First-principles data

initially bare Ge(100), with buckled dimers (p(2×2)), then modified (added Cl: 12.5 per nm²), recoil ejection of GeCl2 from the surface, kick along the outward normal to the group GeCl2 as a whole, which has 2 Ge-Ge bonds to the surface and whose Ge lies 1.46 Å below the highest atom, 1.28 nm² cell at 0 K
functional: DFT (r2SCAN)
remark: Bader's method divides the host's own bonds unreliably
Bader charge of the kicked Ge (before the kick): 0.97 e
mean Bader charge of the Ge bonded to it (before the kick): 0.71 e